When Pm-3m YPd3(100) on R3m InSe(0001) is calculated with r2SCAN+rVV10, the shortest interatomic distance across the interface is 2.45 angstrom and the interface dipole barrier is -1.41 eV.
When Pm-3m Mg3NF3(100) on Fd-3m Si(100) is calculated with r2SCAN+rVV10, the shortest interatomic distance across the interface is 1.82 angstrom and the interface dipole barrier is -2.18 eV.
When I4/mmm TiH2(101) on C2/c BiVO4(11-1) is calculated with r2SCAN+rVV10, the shortest interatomic distance across the interface is 1.93 angstrom and the interface dipole barrier is 0.455 eV.
We ran r2SCAN+rVV10 on marcasite-type CuSe2(010)/tetragonal La2O2Te(103) and found that its shortest interatomic distance across the interface is 2.71 angstrom and its interface dipole barrier is 0.952 eV.